DFT results

Crystal & Symmetry & System & Theory & Electron affinity [eV] \\
\hline
alpha-lithium aluminium oxide (11$\bar{2}$0) surface & - & 4.2 Å thin film & PBEsol+D3(BJ) & 2.85 \\
AlGa$_{3}$As$_{2}$P$_{2}$ (010) surface & Cm & 5.9 Å thin film & PBEsol & 5.04 \\